Simulation summary

Q: What does DFT-r2SCAN give for rubidium potassium aluminum hydride (Rb₂KAlH₆) [#225]?
A: The formation energy from the elements is -0.32 eV/atom.

Task: estimate the r2SCAN+U result for Fr2RbMnO4 [Imm2].
Answer: distance to the convex hull 17 meV per atom, mass density 5.66 g/cm³ and energy of formation including the spin-orbit interaction -1.715 eV/atom

Q: What does DFT-r2SCAN give for sodium scandium technetium oxide (Na₃Sc₂TcO₆) [#12]?
A: The V/N is 11.4 Å^3/atom.

Q: What does DFT-r2SCAN give for the Ti-Mo-Ga compound TiMo₂Ga₂ [#127]?
A: The 400–700 nm absorption cross section per volume of a sphere in water in the small-particle limit is 10 μm²/μm³ and the 700–1350 nm absorption cross section per volume of a sphere in water in the small-particle limit is 4.0 μm²/μm³.

Task: estimate the r2SCAN+rVV10 result for C₇H₁₀FN₃O₃S [#2].
Answer: dNN(H–N) 1.01 Å, dNN(C–H) 1.08 Å, dNN(C–N) 1.33 Å, dNN(C–F) 1.35 Å, minimum C–C interatomic distance 1.38 Å and dNN(O–S) 1.46 Å

Q: What does r2SCAN shifted to the HSE06 gap give for YAgHg2F8 [I422]?
A: The static refractive index n(0) is 1.67, the ion-clamped dielectric constant is 2.78, the index of refraction at 589 nm is 1.69, the long-wavelength refractive-index anisotropy is 0.006, the birefringence Δn at 589 nm is 0.006 and the direct absorption edge (α = 1 μm⁻¹) is 3.46 eV.

Q: What does DFT-r2SCAN give for CaLaAg3 [Cmcm]?
A: The CIE L* is 84, the CIE 1976 a* coordinate is 0.00, the CIELAB b* is 7 and the metric chroma C*ab is 7.

Task: estimate the DFT-r2SCAN result for SrAg2GeSe2S2 [C2].
Answer: band-gap shift per unit pressure -32.9 meV/GPa, computed band gap volume deformation potential 1.33 eV, computed logarithmic volume derivative of the minimum direct bandgap 2.12 eV and modulus of hydrostatic compression 40.5 GPa